With r2SCAN, we obtain for B₇H₃₆P₇Si₆ in No. 3 a density of 0.61 g/cm³, a formation energy with respect to competing phases of 35 meV per atom and a cohesive energy per atom of 3.30 eV atom⁻¹. With r2SCAN, we obtain for InMoO₃ in No. 8 a density of 5.63 g/cm³, a formation energy with respect to competing phases of 90 meV per atom, a cohesive energy per atom of 5.11 eV atom⁻¹ and a density of states at the Fermi energy of 0.07 per eV per atom. With r2SCAN, we obtain for AlO₁₂Re₄ in No. 14 a density of 8.72 g/cm³, a formation energy with respect to competing phases of 91 meV per atom, a cohesive energy per atom of 5.86 eV atom⁻¹ and a density of states at the Fermi energy of 0.35 per eV per atom. Calculations on NiF₂ (nickel(II) fluoride) in No. 60 with r2SCAN+U yield a density of 4.89 g/cm³. In experiments on NiF2 (tetragonal, P42/mnm), the density is 4.7 g/cm³. Calculations on Ca₄Fe₂GaMn₂O₂₄Y₄Zr₃ in No. 9 with r2SCAN yield a density of 5.18 g/cm³, a formation energy with respect to competing phases of 37 meV per atom and a cohesive energy per atom of 6.32 eV atom⁻¹. With r2SCAN+rVV10, we obtain for Pb₃S in No. 129 a density of 9.51 g/cm³, a formation energy with respect to competing phases of 27 meV per atom, a cohesive energy per atom of 3.41 eV atom⁻¹ and a density of states at the Fermi energy of 0.30 per eV per atom. With r2SCAN, we obtain for Be2InSi2N5 in P21 a density of 4.61 g/cm³, a formation energy with respect to competing phases of 66 meV per atom and a cohesive energy per atom of 5.40 eV atom⁻¹. Calculations on MoN₅NbZr in No. 4 with r2SCAN yield a density of 5.42 g/cm³, a formation energy with respect to competing phases of 81 meV per atom and a cohesive energy per atom of 6.18 eV atom⁻¹. Calculations on Cs₂I₆SnSr in No. 14 with r2SCAN+rVV10 yield a density of 4.59 g/cm³, a formation energy with respect to competing phases of -2 meV per atom and a cohesive energy per atom of 3.06 eV atom⁻¹. With r2SCAN+U, we obtain for MnO₅Sr₂Y in No. 12 a density of 5.19 g/cm³ and a formation energy with respect to competing phases of 39 meV per atom. Calculations on MnScThO5 in P21/c with r2SCAN+U yield a density of 6.99 g/cm³. Calculations on LuMoGe in P4/nmm with r2SCAN yield a density of 10.10 g/cm³, a formation energy with respect to competing phases of 66 meV per atom, a cohesive energy per atom of 5.14 eV atom⁻¹ and a density of states at the Fermi energy of 0.56 per eV per atom. With r2SCAN, we obtain for Al₂NiRh in No. 123 a density of 7.15 g/cm³, a formation energy with respect to competing phases of 24 meV per atom, a cohesive energy per atom of 5.22 eV atom⁻¹ and a density of states at the Fermi energy of 0.39 per eV per atom. Calculations on InLa₃Ru in No. 62 with r2SCAN yield a density of 6.87 g/cm³, a formation energy with respect to competing phases of 36 meV per atom, a cohesive energy per atom of 4.56 eV atom⁻¹ and a density of states at the Fermi energy of 0.44 per eV per atom. With r2SCAN+U, we obtain for Fe₃MoO₆ in No. 146 a density of 5.62 g/cm³ and a formation energy with respect to competing phases of 20 meV per atom. Calculations on In₂Se₅Si in No. 36 with r2SCAN+rVV10 yield a density of 4.90 g/cm³, a formation energy with respect to competing phases of 23 meV per atom and a cohesive energy per atom of 3.54 eV atom⁻¹. With r2SCAN+rVV10, we obtain for Ge2SiP4 in C2/m a density of 3.24 g/cm³, a formation energy with respect to competing phases of 30 meV per atom and a cohesive energy per atom of 3.93 eV atom⁻¹. Calculations on AsO₃Ti in No. 5 with r2SCAN+U+rVV10 yield a density of 4.21 g/cm³, a formation energy with respect to competing phases of 70 meV per atom and a density of states at the Fermi energy of 0.03 per eV per atom. Calculations on CsNiO2 in Cmce with r2SCAN+U yield a density of 4.92 g/cm³ and a formation energy with respect to competing phases of 52 meV per atom. With r2SCAN+rVV10, we obtain for InP₅Zn₄ in No. 164 a density of 4.55 g/cm³, a formation energy with respect to competing phases of 271 meV per atom, a cohesive energy per atom of 2.73 eV atom⁻¹ and a density of states at the Fermi energy of 0.38 per eV per atom. Calculations on SiZr₆ in No. 69 with r2SCAN yield a density of 6.25 g/cm³, a formation energy with respect to competing phases of 32 meV per atom and a density of states at the Fermi energy of 0.58 per eV per atom. With r2SCAN+U+rVV10, we obtain for Fe₁₀Li₉S₈Se₁₂Zn in No. 82 a density of 3.62 g/cm³. Calculations on CGaTa in No. 129 with r2SCAN yield a density of 9.64 g/cm³, a formation energy with respect to competing phases of 236 meV per atom, a cohesive energy per atom of 6.36 eV atom⁻¹ and a density of states at the Fermi energy of 0.22 per eV per atom. Calculations on La₆O₁₀ in No. 12 with r2SCAN yield a density of 6.32 g/cm³, a formation energy with respect to competing phases of 23 meV per atom and a cohesive energy per atom of 6.71 eV atom⁻¹.